Compound & Symmetry & Case & Functional & Remark & Surface formation energy [J/m2] \\
\hline
MnP-type PdGe & Pnma & (110) surface, 4.5 Å film & HSE06 & doubtful: it includes the strain energy of another functional's geometry & 1.22 \\
cubic TaFeRhZn & F-43m & (110) surface plane, 10.6-Å-thick slab & vdW-DF & doubtful: it includes the strain energy of another functional's geometry & 2.12 \\